First-principles data

formula & symmetry & case & theory & remark & result \\
\hline
rhombohedral Ga₂Al₃N₄P & R3m, no. 160 & - & r²SCAN-L & - & density of states within about 0.4 eV of the Fermi level 0.065 states/eV per atom \\
orthorhombic Mg₂YAg & Cmcm, no. 63 & Hf_Y defect, 1 out of 8 & HISS & - & density of states within about 0.4 eV of the Fermi level 0.488 states/eV per atom \\
hexagonal Al₃As₂Sb & P6₃mc, no. 186 & Sn_As defect (site 1 of 2), 1 out of 16 & DSH & - & computed widest gap near the Fermi level 1.064 eV; computed gap between filled and empty levels 0.000 eV \\
In9Ga2Sn & Pmmm & - & DFT-LDA & - & density of states within about 0.4 eV of the Fermi level 0.452 states/eV per atom \\
tetragonal MgCdZn₂O₄ & I-4, no. 82 & - & DFT (r2SCAN) & - & lattice constant a 4.691 Å; lattice constant c 9.297 Å \\
Co5Ge & Cmmm & neutral Co vacancy (site 3 of 3), 36-atom cell, Co-rich & DFT (r2SCAN) & - & formation energy 1.37 eV \\
rhombohedral CuP₂BiSe₆ & R-3, no. 148 & - & r²SCAN+D3(BJ) & - & hole mass (harmonic mean over directions) 0.968 m_e \\
trigonal Ag₂AuIn & P3m1, no. 156 & (11-20) face, 4.5 Å thick layer & DFT (r2SCAN) & doubtful & density of states within about 0.2 eV of the Fermi level 0.408 states/eV per atom \\
monoclinic Cu₂ZnSiS₂Se₂ & C2, no. 5 & - & hybrid DFT (HSE06) & - & computed widest gap near the Fermi level 2.080 eV; computed gap between filled and empty levels 2.080 eV \\
Cu3AsS4 & P-43m & Te substituting for Cu, 1 in 12 & DFT (PBEsol) & - & substitution energy 2.43 eV \\
monoclinic Cs₂CaCd₂S₄ & C2/m, no. 12 & (010) face, 6.3 Å thick layer & hybrid DFT (HSE06) & doubtful: the cell's symmetry or starting geometry may have kept it from a lower structure & mean distance to the nearest neighbour 2.684 Å; distance between the film's outermost nuclei 4.731 Å; shortest distance between two atoms 2.322 Å \\
tetragonal Ti₄Nb₄Ir & I4/mmm, no. 139 & (100) face, 9.6 Å thick layer & HSEsol & - & density of states within about 0.2 eV of the Fermi level 0.688 states/eV per atom \\
hexagonal Ba₂TlPCl₂ & P-6m2, no. 187 & (11-20) face, 6.7 Å thick layer & PBE0@PBE & - & electron affinity 1.91 eV \\
orthorhombic Fe₂IrZn & Cmmm, no. 65 & - & DFT (PBEsol) & - & lattice constant a 5.123 Å; lattice constant b 7.412 Å; lattice constant c 2.615 Å \\
rhombohedral Ba₃Ru₂O₈ & R-3m, no. 166 & - & DFT (r2SCAN) & doubtful: the average over energy may be far from the value at the Fermi level itself, and can even change the other way & density of states within about 0.4 eV of the Fermi level 0.411 states/eV per atom \\
ordered Cs₀.₈K₀.₂H & - & (11-20) film, thickness ≈ 9 Å, indices referred to the ordered cell, Tl substituted for the outermost Cs & PBEsol+D3(BJ) & - & ionization potential 3.76 eV \\